Computed values

[BEEF-vdW] monoclinic Ba1 O3 Ti1 (P21/m), Cs dopant on a Ba site, on 1 of 6 sublattice sites: net μ_spin per cell = 1.002 μ_B, largest single-site spin moment (m_max) = 0.468 μ_B
[HSE06] orthorhombic As1 P1 Sr2 Zn1(110) slab (Cmc21), thickness t = 16.3 Å: surface energy per unit area = 0.9 J m⁻²
[LDA] In3AlAs4 (R3m), neutral As interstitial, 48-atom cell (remark: doubtful): net μ_spin per cell = 0.487 μ_B, largest single-site spin moment (m_max) = 0.052 μ_B
[LDA] Hf2Mn3Ge4 (Fmmm) (remark: doubtful: it includes the strain energy of another functional's geometry): formation energy from the elements = -0.4 eV atom⁻¹
[r2SCAN] Y4AuCu2Zn (R-3m), Cd substituting for Au, 1 in 4: near-Fermi-level density of states (DOS, window half-width ≈ 0.4 eV) = 0.659 states/eV per atom
[HSE06] Zr2Ta2MoC5 (Cm): near-Fermi-level density of states (DOS, window half-width ≈ 0.4 eV) = 0.231 states/eV per atom
[HSE06] orthorhombic Ga3 Zn3 Zr2 (Pmmm), neutral Zn vacancy (site 1 of 3), periodic cell with 32 atoms: near-Fermi-level density of states (DOS, window half-width ≈ 0.4 eV) = 0.262 states/eV per atom
[RS-DDH] orthorhombic Cu1 K1 S1 (Pnma), Ni dopant on a Cu site, on 1 of 8 sublattice sites: calculated maximum bandgap in the neighbourhood of the Fermi energy = 3.549 eV, calculated ε(lowest unoccupied) − ε(highest occupied) = 3.549 eV, net μ_spin per cell = 1 μ_B, largest single-site spin moment (m_max) = 0.960 μ_B